Calculations on LiTlO (R-3m, No. 166) with rev-vdW-DF2 yield a lowest optical phonon frequency at Γ (imaginary shown as negative) of 35.51 cm^-1, a lattice thermal conductivity at 300 K, averaged over x, y and z of 2.711 W m⁻¹ K⁻¹, a 300 K lattice thermal conductivity (LTC) transverse to the c axis of 3.458 W m⁻¹ K⁻¹, a c-axis lattice thermal conductivity at 300 K of 1.215 W m⁻¹ K⁻¹ and a Tr(κL)/3 at 300 K with zero isotopic mass variance of 2.719 W m⁻¹ K⁻¹.

Calculations on Tl2S (P-3m1, No. 164) (lattice parameters set to Tl2Se values) with r2SCAN yield a lowest optical phonon frequency at Γ (imaginary shown as negative) of 43.45 cm^-1.

Calculations on TiNbMo2O6 (R3, No. 146) with r2SCAN yield a lowest optical phonon frequency at Γ (imaginary shown as negative) of 109.8 cm^-1.

Calculations on rhombohedral Ni3C (under biaxial strain of +2% in the (10-10) plane, other dimensions fixed) with r2SCAN yield a lowest optical phonon frequency at Γ (imaginary shown as negative) of 122.2 cm^-1.

With SevenNet-0 (machine-learned potential), we obtain for Sr2CuO3 (Immm, No. 71) a lowest optical phonon frequency at Γ (imaginary shown as negative) of 110.7 cm^-1.

With PBEsol, we obtain for zinc-blende ZnSe (F-43m) (-3% uniaxial strain along [001]) a lowest optical phonon frequency at Γ (imaginary shown as negative) of 208.9 cm^-1.

Calculations on GaAl6BN8 (F-43m, No. 216) with PBEsol yield a lowest optical phonon frequency at Γ (imaginary shown as negative) of 181.7 cm^-1, an ε∞ (isotropic average) of 4.906, a lattice thermal conductivity at 300 K, averaged over x, y and z of 42.03 W m⁻¹ K⁻¹, a Tr(κL)/3 at 300 K with zero isotopic mass variance of 43.11 W m⁻¹ K⁻¹, a directionally averaged long-wavelength refractive index of 2.215 and an optical birefringence (extraordinary minus ordinary) of 0.000.

Calculations on LiTiRhPb (F-43m, No. 216) (uniaxially strained by +0.5% along [001]) with PBEsol yield a lowest optical phonon frequency at Γ (imaginary shown as negative) of 163.9 cm^-1, an ε∞ (isotropic average) of 22.82 and a directionally averaged long-wavelength refractive index of 4.777.